Ta$_{4}$AlC$_{2}$S (P-6m2) by r²SCAN => EFG V$_{zz}$ (Al) -4.36 ×10²¹ V/m², η$_{Q}$(Al) 0.00, modulus of the aluminum nuclear quadrupole coupling e²Qq/h 15.5 MHz, highest Al NQR frequency 4.64 MHz, EFG V$_{zz}$ (C) 0.30 ×10²¹ V/m², η$_{Q}$(C) 0.00
BiIn$_{4}$SnS$_{8}$ (R3m) by r²SCAN+rVV10 => wavelength of the dip in R(λ) 530 nm, minimum reflectance of the dip 24 %
La3Rh4Si4 (Immm) by r²SCAN => cell volume per atom 20 Å^3/atom
LiBrO$_{3}$ (P2$_{1}$) by r²SCAN+rVV10 => electron effective mass m* (in-plane) 4.7 m₀, electron effective mass m$_{n}$* (density of states) 13 m₀, effective density of states at the conduction band edge at 300 K 1.2e+21 cm⁻³, ΔE to next CB 0.00 eV, effective mass of a hole (m*$_{h}$) 3.4 m₀, hole mass m$_{h}$ along the layers 3.5 m₀